Relaxed structures from a DFT study of Cu on Al's site at the Al core of the 30° Shockley partial in AlSb (F-43m)

They can include metastable forms and reference structures, such as a clean host or a free molecule. Learned potentials proposed many of the starting structures, and made any amorphous part.

The defect in the perfect supercell (Al287CuSb288, charge -1, net moment 1 μB), relaxed in r2SCAN:
576
Lattice="22.7057 -21.4071 0 22.7057 21.4071 0 0 0 17.4789" pbc="T T T"
Sb 22.704 -18.731 0
Al 25.226 -17.84 0
Sb 17.659 -15.161 0
Sb 25.226 -15.164 0.001
Al 20.181 -14.268 0
Al 27.75 -14.273 0.001
Sb 12.613 -11.596 0
Sb 20.182 -11.592 0
Sb 27.749 -11.598 0.001
Al 15.135 -10.702 0
Al 22.706 -10.701 0
Sb 15.137 -8.025 0
Sb 22.71 -8.025 -0.001
Al 10.087 -7.137 0
Al 17.66 -7.133 0
Sb 10.09 -4.461 0
Sb 17.662 -4.457 0
Al 5.04 -3.571 0
Al 12.613 -3.567 0
Al 20.186 -3.564 -0.001
Sb 5.044 -0.895 0
Sb 12.614 -0.891 0
Sb 20.185 -0.888 0
Sb 42.888 -0.892 -0.001
Al 7.566 -0.002 0
Al 15.137 0.004 0
Al 22.709 0.002 -0.001
Sb 7.568 2.673 0
Sb 15.137 2.679 0
Sb 22.706 2.678 0.001
Sb 37.843 2.676 -0.001
Al 10.091 3.569 0.001
Al 17.658 3.58 0.001
Al 25.23 3.567 -0.001
Al 40.365 3.569 -0.001
Sb 10.091 6.242 0.001
Sb 25.226 6.243 0.001
Sb 32.797 6.238 -0.001
Sb 17.652 6.255 -0.001
Al 12.612 7.149 0.003
Al 20.175 7.147 0.002
Al 27.75 7.133 -0.001
Al 35.319 7.134 -0.001
Sb 20.168 9.822 0
Sb 27.747 9.809 0
Al 22.691 10.707 0.001
Al 30.27 10.701 0
Al 15.119 10.778 0.019
Sb 30.27 13.377 0
Al 17.584 14.262 0.018
Al 25.215 14.269 0
Sb 25.224 16.945 -0.001
Al 20.168 17.836 0.001
Al 22.702 21.406 0
Al 21.442 -17.839 2.184
Sb 21.442 -15.162 2.185
Sb 29.012 -15.165 2.185
Al 16.397 -14.27 2.184
Al 23.965 -14.27 2.185
Sb 16.397 -11.593 2.185
Sb 23.966 -11.594 2.185
Sb 31.538 -11.597 2.184
Al 11.35 -10.704 2.185
Al 18.921 -10.7 2.185
Al 26.491 -10.704 2.184
Sb 11.351 -8.028 2.185
Sb 18.923 -8.024 2.185
Sb 26.501 -8.028 2.18
Sb 34.077 -8.03 2.172
Al 36.621 -7.167 2.175
Al 13.874 -7.135 2.185
Al 21.448 -7.132 2.184
Al 29.032 -7.143 2.171
Sb 6.304 -4.463 2.185
Sb 13.876 -4.459 2.185
Sb 21.449 -4.456 2.184
Sb 29.032 -4.466 2.175
Sb 36.588 -4.481 2.169
Al 8.827 -3.57 2.185
Al 16.399 -3.565 2.185
Al 23.975 -3.568 2.182
Al 31.567 -3.591 2.157
Al 39.103 -3.576 2.175
Sb 1.26 -0.893 2.184
Sb 8.829 -0.894 2.185
Sb 16.4 -0.889 2.185
Sb 23.971 -0.891 2.184
Sb 31.548 -0.909 2.173
Sb 39.105 -0.895 2.182
Al 3.782 -0.001 2.185
Al 11.352 0 2.185
Al 18.923 0.006 2.185
Al 26.498 -0.004 2.18
Al 34.074 -0.021 2.166
Al 41.624 -0.002 2.183
Sb 3.783 2.675 2.185
Sb 11.353 2.674 2.186
Sb 18.92 2.682 2.185
Sb 26.492 2.673 2.184
Sb 34.063 2.662 2.177
Sb 41.626 2.676 2.184
Al 6.306 3.567 2.185
Al 13.875 3.572 2.186
Al 21.444 3.573 2.186
Al 29.017 3.562 2.181
Al 36.582 3.566 2.182
Sb 13.874 6.245 2.185
Sb 21.439 6.249 2.185
Sb 29.012 6.239 2.184
Sb 36.58 6.243 2.184
Al 8.83 7.137 2.184
Al 16.395 7.146 2.189
Al 23.963 7.137 2.186
Al 31.535 7.131 2.183
Sb 16.388 9.817 2.185
Sb 23.96 9.813 2.185
Sb 31.533 9.809 2.185
Al 11.359 10.705 2.178
Al 18.907 10.712 2.19
Al 26.483 10.702 2.185
Sb 18.911 13.386 2.184
Sb 26.483 13.378 2.184
Al 21.431 14.27 2.188
Al 29.006 14.268 2.185
Sb 21.441 16.947 2.183
Al 23.962 17.837 2.185
Al 35.334 -3.58 4.349
Sb 22.704 -18.731 4.369
Al 25.227 -17.84 4.37
Sb 17.658 -15.161 4.369
Sb 25.227 -15.163 4.37
Al 20.181 -14.269 4.369
Al 27.751 -14.272 4.37
Sb 12.612 -11.596 4.369
Sb 20.182 -11.592 4.37
Sb 27.752 -11.596 4.369
Al 15.135 -10.701 4.369
Al 22.706 -10.701 4.37
Al 30.278 -10.706 4.367
Sb 15.137 -8.025 4.369
Sb 22.711 -8.025 4.368
Sb 30.282 -8.031 4.364
Al 10.087 -7.138 4.37
Al 17.661 -7.132 4.369
Al 25.238 -7.136 4.365
Al 32.811 -7.146 4.352
Sb 10.09 -4.462 4.37
Sb 17.663 -4.456 4.37
Sb 25.238 -4.459 4.366
Sb 32.808 -4.468 4.359
Sb 40.365 -4.461 4.366
Al 5.043 -3.57 4.37
Al 12.613 -3.568 4.37
Al 20.187 -3.563 4.37
Al 27.767 -3.574 4.36
Sb 5.045 -0.894 4.37
Sb 12.615 -0.892 4.37
Sb 20.185 -0.887 4.37
Sb 27.759 -0.897 4.364
Sb 35.325 -0.9 4.361
Sb 42.888 -0.892 4.368
Al -0.003 -0.001 4.369
Al 7.567 -0.001 4.37
Al 15.137 0.003 4.37
Al 22.71 0.002 4.37
Al 30.287 -0.013 4.359
Al 37.845 -0.004 4.364
Sb 7.568 2.674 4.37
Sb 15.137 2.677 4.371
Sb 22.706 2.679 4.371
Sb 30.279 2.666 4.364
Sb 37.843 2.675 4.368
Al 10.091 3.569 4.37
Al 17.66 3.573 4.372
Al 25.23 3.567 4.369
Al 32.802 3.558 4.362
Al 40.364 3.568 4.368
Sb 10.092 6.243 4.37
Sb 17.658 6.247 4.374
Sb 25.226 6.244 4.371
Sb 32.797 6.237 4.367
Al 12.615 7.139 4.371
Al 20.179 7.141 4.373
Al 27.75 7.132 4.37
Al 35.318 7.135 4.368
Sb 12.615 9.811 4.369
Sb 20.177 9.815 4.373
Sb 27.747 9.809 4.371
Al 15.14 10.703 4.377
Al 22.699 10.704 4.373
Al 30.27 10.7 4.37
Sb 15.141 13.375 4.385
Sb 22.702 13.38 4.372
Sb 30.27 13.377 4.37
Al 17.66 14.268 4.375
Al 25.223 14.269 4.372
Sb 25.226 16.946 4.37
Al 20.179 17.837 4.368
Sb 34.059 -8.029 6.547
Al 29.021 -7.14 6.549
Sb 29.021 -4.463 6.549
Sb 36.583 -4.461 6.545
Al 31.549 -3.577 6.546
Sb 31.542 -0.899 6.548
Al 34.065 -0.006 6.546
Sb 34.06 2.672 6.55
Al 21.442 -17.839 6.554
Sb 21.443 -15.162 6.554
Sb 29.012 -15.164 6.555
Al 16.397 -14.269 6.554
Al 23.966 -14.271 6.554
Sb 16.398 -11.592 6.554
Sb 23.967 -11.594 6.554
Sb 31.537 -11.596 6.554
Al 11.35 -10.704 6.554
Al 18.921 -10.7 6.554
Al 26.492 -10.704 6.554
Sb 11.351 -8.028 6.555
Sb 18.924 -8.023 6.553
Sb 26.494 -8.028 6.552
Al 13.874 -7.134 6.554
Al 21.449 -7.132 6.553
Al 36.584 -7.138 6.556
Sb 6.306 -4.462 6.555
Sb 13.877 -4.459 6.555
Sb 21.45 -4.456 6.554
Al 8.828 -3.569 6.555
Al 16.4 -3.565 6.554
Al 23.977 -3.568 6.553
Al 39.105 -3.572 6.551
Sb 1.26 -0.892 6.554
Sb 8.83 -0.894 6.555
Sb 16.4 -0.889 6.555
Sb 23.973 -0.892 6.554
Sb 39.104 -0.893 6.552
Al 3.783 -0.001 6.554
Al 11.352 0.001 6.555
Al 18.923 0.006 6.557
Al 26.499 -0.005 6.551
Al 41.625 -0.001 6.553
Sb 3.784 2.675 6.554
Sb 11.353 2.675 6.555
Sb 18.921 2.682 6.56
Sb 26.493 2.672 6.553
Sb 41.626 2.677 6.553
Al 6.307 3.568 6.555
Al 13.876 3.571 6.556
Al 21.445 3.572 6.557
Al 29.018 3.56 6.551
Al 36.582 3.567 6.552
Sb 13.875 6.244 6.557
Sb 21.44 6.248 6.56
Sb 29.013 6.238 6.553
Sb 36.581 6.244 6.553
Al 8.831 7.137 6.555
Al 16.398 7.139 6.561
Al 23.964 7.137 6.557
Al 31.536 7.13 6.552
Sb 16.396 9.811 6.565
Sb 23.961 9.813 6.559
Sb 31.533 9.808 6.554
Al 11.357 10.703 6.554
Al 18.917 10.706 6.561
Al 26.484 10.701 6.557
Sb 18.921 13.382 6.564
Sb 26.484 13.378 6.559
Al 21.441 14.271 6.559
Al 29.008 14.268 6.557
Sb 21.443 16.948 6.555
Al 23.964 17.838 6.555
Sb 22.704 -18.731 8.739
Al 25.227 -17.839 8.739
Sb 17.659 -15.161 8.739
Sb 25.227 -15.163 8.739
Al 20.181 -14.269 8.739
Al 27.751 -14.272 8.74
Sb 12.613 -11.595 8.739
Sb 20.182 -11.592 8.739
Sb 27.752 -11.596 8.739
Al 15.136 -10.701 8.739
Al 22.706 -10.701 8.739
Al 30.277 -10.705 8.741
Sb 15.138 -8.025 8.739
Sb 22.709 -8.025 8.738
Sb 30.276 -8.03 8.735
Al 10.088 -7.137 8.74
Al 17.662 -7.132 8.739
Al 25.235 -7.136 8.738
Al 32.804 -7.143 8.737
Sb 10.091 -4.461 8.74
Sb 17.663 -4.456 8.739
Sb 25.238 -4.459 8.739
Sb 32.804 -4.465 8.733
Sb 40.364 -4.458 8.739
Al 5.043 -3.57 8.74
Al 12.614 -3.567 8.74
Al 20.188 -3.564 8.739
Al 27.766 -3.574 8.74
Al 35.328 -3.571 8.733
Sb 5.045 -0.894 8.739
Sb 12.615 -0.891 8.74
Sb 20.186 -0.888 8.741
Sb 27.759 -0.896 8.738
Sb 35.322 -0.893 8.733
Sb 42.888 -0.891 8.739
Al -0.003 -0.001 8.739
Al 7.567 -0.001 8.74
Al 15.138 0.004 8.74
Al 22.711 0.001 8.74
Al 30.285 -0.011 8.739
Al 37.844 -0.002 8.738
Sb 7.568 2.674 8.74
Sb 15.137 2.679 8.742
Sb 22.707 2.677 8.741
Sb 30.278 2.668 8.738
Sb 37.843 2.677 8.737
Al 10.091 3.57 8.74
Al 17.659 3.578 8.746
Al 25.232 3.566 8.739
Al 32.8 3.562 8.737
Al 40.364 3.569 8.738
Sb 10.091 6.243 8.741
Sb 25.227 6.242 8.741
Sb 32.797 6.24 8.738
Al 12.614 7.14 8.742
Al 20.177 7.143 8.747
Al 27.751 7.131 8.739
Al 35.319 7.136 8.738
Sb 12.612 9.813 8.743
Sb 27.748 9.808 8.741
Al 15.135 10.709 8.749
Al 22.696 10.706 8.746
Al 30.271 10.7 8.74
Sb 15.134 13.382 8.736
Sb 30.271 13.377 8.741
Al 17.654 14.272 8.748
Al 25.219 14.269 8.745
Sb 25.226 16.946 8.74
Al 20.178 17.838 8.74
Sb 17.654 6.254 8.753
Sb 20.172 9.819 8.752
Sb 22.694 13.381 8.751
Al 21.442 -17.838 10.924
Sb 21.442 -15.161 10.924
Sb 29.012 -15.165 10.924
Al 16.397 -14.269 10.924
Al 23.965 -14.27 10.924
Sb 16.398 -11.592 10.924
Sb 23.966 -11.594 10.924
Sb 31.537 -11.596 10.925
Al 11.351 -10.704 10.924
Al 18.921 -10.7 10.924
Al 26.49 -10.704 10.924
Al 34.062 -10.696 10.931
Sb 11.352 -8.028 10.925
Sb 18.924 -8.023 10.924
Sb 26.494 -8.028 10.923
Sb 34.06 -8.024 10.918
Al 13.875 -7.134 10.924
Al 21.448 -7.133 10.924
Al 29.023 -7.142 10.927
Al 36.593 -7.142 10.933
Sb 6.305 -4.463 10.925
Sb 13.877 -4.458 10.924
Sb 21.45 -4.456 10.924
Sb 29.028 -4.465 10.924
Sb 36.579 -4.46 10.914
Al 8.828 -3.569 10.924
Al 16.4 -3.564 10.924
Al 23.976 -3.568 10.925
Al 31.562 -3.586 10.937
Al 39.099 -3.571 10.927
Sb 1.26 -0.893 10.924
Sb 8.83 -0.894 10.924
Sb 16.4 -0.888 10.925
Sb 23.972 -0.892 10.925
Sb 31.546 -0.905 10.923
Sb 39.104 -0.891 10.922
Al 3.782 -0.001 10.924
Al 11.352 0.001 10.925
Al 18.923 0.006 10.926
Al 26.498 -0.004 10.924
Al 34.068 -0.009 10.925
Al 41.624 0 10.924
Sb 3.783 2.675 10.924
Sb 11.353 2.676 10.925
Sb 18.921 2.682 10.929
Sb 26.493 2.673 10.924
Sb 34.061 2.671 10.922
Sb 41.626 2.678 10.923
Al 6.306 3.568 10.924
Al 13.876 3.573 10.926
Al 21.445 3.573 10.927
Al 29.018 3.561 10.924
Al 36.582 3.568 10.922
Sb 13.873 6.247 10.928
Sb 21.441 6.248 10.93
Sb 29.013 6.239 10.924
Sb 36.581 6.245 10.923
Al 8.83 7.138 10.926
Al 23.964 7.137 10.926
Al 31.536 7.132 10.924
Al 16.389 7.16 10.938
Sb 23.961 9.813 10.93
Sb 31.534 9.809 10.925
Al 18.902 10.717 10.937
Al 26.484 10.701 10.926
Sb 26.483 13.377 10.928
Al 21.419 14.272 10.936
Al 29.007 14.268 10.926
Sb 21.441 16.948 10.926
Al 23.962 17.837 10.925
Sb 16.376 9.838 10.953
Sb 18.89 13.392 10.951
Sb 22.705 -18.73 13.108
Al 25.227 -17.84 13.108
Sb 17.659 -15.159 13.108
Sb 25.226 -15.164 13.109
Al 20.182 -14.268 13.109
Al 27.749 -14.273 13.109
Sb 12.613 -11.595 13.109
Sb 20.182 -11.591 13.109
Sb 27.749 -11.598 13.108
Al 15.136 -10.701 13.109
Al 22.706 -10.701 13.109
Al 30.273 -10.705 13.111
Sb 15.137 -8.025 13.109
Sb 22.71 -8.025 13.109
Sb 30.289 -8.032 13.105
Al 32.837 -7.175 13.147
Al 10.088 -7.137 13.109
Al 17.661 -7.132 13.109
Al 25.236 -7.136 13.11
Sb 10.091 -4.461 13.109
Sb 17.663 -4.456 13.109
Sb 25.238 -4.46 13.109
Sb 32.835 -4.487 13.108
Sb 40.361 -4.448 13.115
Al 5.04 -3.571 13.109
Al 12.613 -3.566 13.109
Al 20.187 -3.564 13.109
Al 27.767 -3.576 13.11
Al 35.372 -3.598 13.146
Sb 5.044 -0.895 13.109
Sb 12.615 -0.891 13.11
Sb 20.185 -0.888 13.11
Sb 27.76 -0.897 13.108
Sb 35.329 -0.908 13.104
Sb 42.889 -0.889 13.108
Al -0.003 0 13.108
Al 7.566 -0.002 13.109
Al 15.137 0.005 13.11
Al 22.71 0.002 13.109
Al 30.287 -0.011 13.109
Al 37.843 0 13.109
Sb 7.567 2.673 13.109
Sb 15.137 2.68 13.111
Sb 22.707 2.678 13.111
Sb 30.279 2.668 13.108
Sb 37.844 2.679 13.106
Al 10.09 3.569 13.109
Al 17.657 3.581 13.113
Al 25.231 3.567 13.109
Al 32.802 3.561 13.108
Al 40.365 3.571 13.108
Sb 10.089 6.242 13.11
Sb 25.227 6.243 13.111
Sb 32.798 6.239 13.108
Sb 17.652 6.257 13.118
Al 12.611 7.146 13.111
Al 20.176 7.147 13.114
Al 27.751 7.133 13.109
Al 35.319 7.135 13.109
Sb 12.603 9.814 13.12
Sb 20.168 9.821 13.12
Sb 27.748 9.809 13.111
Al 22.692 10.706 13.113
Al 30.271 10.701 13.109
Al 15.101 10.784 13.134
Sb 22.69 13.382 13.117
Sb 30.271 13.377 13.11
Al 17.575 14.281 13.132
Al 25.214 14.269 13.112
Sb 25.224 16.945 13.11
Al 20.174 17.84 13.109
Sb 15.032 13.457 13.18
Al 21.447 -17.833 15.294
Sb 21.445 -15.157 15.294
Sb 29.004 -15.174 15.294
Al 16.397 -14.27 15.294
Al 23.968 -14.268 15.294
Sb 16.398 -11.593 15.294
Sb 23.967 -11.592 15.294
Sb 31.517 -11.618 15.294
Al 11.35 -10.704 15.294
Al 18.921 -10.7 15.294
Al 26.492 -10.703 15.294
Al 34.026 -10.692 15.298
Sb 34.177 -8.052 15.268
Sb 11.351 -8.028 15.294
Sb 18.923 -8.024 15.294
Sb 26.5 -8.028 15.293
Al 13.874 -7.134 15.294
Al 21.448 -7.133 15.294
Al 29.031 -7.145 15.29
Cu 36.561 -7.134 15.321
Sb 36.647 -4.578 15.262
Sb 6.304 -4.462 15.294
Sb 13.876 -4.458 15.294
Sb 21.449 -4.457 15.294
Sb 29.033 -4.467 15.29
Al 8.827 -3.569 15.294
Al 16.399 -3.564 15.294
Al 23.975 -3.568 15.293
Al 31.569 -3.592 15.285
Al 39.081 -3.547 15.293
Sb 1.257 -0.895 15.294
Sb 8.829 -0.894 15.294
Sb 16.4 -0.889 15.294
Sb 23.972 -0.892 15.294
Sb 31.549 -0.909 15.289
Sb 39.117 -0.872 15.291
Al 3.779 -0.004 15.294
Al 11.352 0.002 15.294
Al 18.923 0.006 15.295
Al 26.498 -0.004 15.292
Al 34.074 -0.016 15.288
Al 41.632 0.011 15.293
Sb 3.779 2.671 15.294
Sb 11.353 2.677 15.294
Sb 18.92 2.682 15.296
Sb 26.493 2.673 15.294
Sb 34.063 2.666 15.292
Sb 41.632 2.686 15.293
Al 6.302 3.561 15.294
Al 13.875 3.577 15.296
Al 21.444 3.574 15.295
Al 29.017 3.562 15.292
Al 36.582 3.566 15.292
Sb 13.872 6.25 15.296
Sb 21.439 6.249 15.297
Sb 29.013 6.239 15.294
Sb 36.581 6.244 15.293
Al 8.82 7.124 15.295
Al 23.963 7.138 15.295
Al 31.536 7.131 15.293
Al 16.387 7.169 15.299
Sb 16.367 9.844 15.307
Sb 23.959 9.813 15.297
Sb 31.534 9.809 15.294
Al 18.891 10.724 15.299
Al 26.483 10.702 15.295
Sb 18.88 13.397 15.305
Sb 26.483 13.378 15.295
Al 21.407 14.27 15.297
Al 29.006 14.269 15.294
Sb 21.436 16.947 15.295
Al 23.956 17.835 15.294
Al 32.858 -7.179 17.42
Al 35.381 -3.621 17.413
Sb 15.06 13.434 17.409
Al 30.275 -10.706 17.477
Sb 30.303 -8.033 17.469
Al 25.236 -7.136 17.476
Sb 25.238 -4.46 17.477
Sb 32.839 -4.492 17.458
Sb 40.359 -4.462 17.469
Al 27.767 -3.575 17.471
Sb 27.76 -0.897 17.475
Sb 35.336 -0.926 17.464
Al 30.287 -0.012 17.47
Al 37.845 -0.002 17.474
Sb 30.278 2.667 17.476
Al 32.801 3.56 17.474
Sb 12.613 9.817 17.471
Sb 22.691 13.382 17.477
